We ran CCSD(T)//ωB97X-D3(BJ) on the gas-phase protolysis CoCp(CO)2 + CH3OH → Co(CH3O)(CO)2 + CpH (remark: the same calculation in ωB97M-V missed its lab check on transition metals' reaction enthalpies) and found that its H(products) − H(reactants) at 298 K is 211.8 kJ/mol.
When the gas-phase reaction Ru(EtCp)Me(CO)2 + H2 → RuHMe(CO)2 + EtCpH is calculated with ωB97M-V//PBE0-D3(BJ) (remark: not checked against measurements), the molar enthalpy of reaction, Δ_rH_m, at 298 K is 228.6 kJ/mol, the ΔG (298 K, 1 bar) is 200 kJ/mol, the ΔG (500 K, 1 bar) is 181 kJ/mol and the ΔG (700 K, 1 bar) is 164 kJ/mol.
We ran ωB97M(2)//PBE0-D3(BJ) on the gas-phase reaction InH2(iPr) → InH3 + propene (remark: not checked against measurements) and found that its molar enthalpy of reaction, Δ_rH_m, at 298 K is 81.9 kJ/mol.
We ran ωB97M(2)//PBE0-D3(BJ) on the gas-phase reaction InCl2(O2CH) → InHCl2 + CO2 (remark: not checked against measurements) and found that its molar enthalpy of reaction, Δ_rH_m, at 298 K is 70.9 kJ/mol.